r2SCAN+rVV10//rev-vdW-DF2 predicts that the Langmuir–Hinshelwood step cyclo[C(C)CHCHCHCH](a) + O(a) → cyclo[C(C)CCHCHCH](a) + OH(a) over Ru(0001) (remark: the same calculation in rev-vdW-DF2 missed its lab check) has an activation energy relative to the separately adsorbed reactants of 1.92 eV.

RPBE//rev-vdW-DF2 gives *CH3C(CH2)N + *O → *CH3C(CH)N + *OH on Mo(321) an activation energy relative to the separately adsorbed reactants of 1.00 eV.